DFT-HSE06 predicts that monoclinic SrC2 has an average distance from the Sr site to its 8 nearest neighbors of 2.881 Å.